First-principles data

| Compound | Case | Theory | Remark | Energy of the reaction's starting state measured from an isolated uncharged dangling bond, H₂ in vacuum and a hole at the Si₀.₅Ge₀.₅ valence-band top [eV] |
|---|---|---|---|---|
| SiO2 on Si0.5Ge0.5(001) strained to Si | Si dangling bond (backed by two Si and one Ge, a model of the Pb1 centre) near the interface, 1.0 Å into the Si0.5Ge0.5 from interface 1, total charge +1, reaction: Si-H + H on an anion → bare Si + H2 | HSE06 | one path at one site in one model; the reactants have a lower arrangement; this method missed its lab check | 0.36 |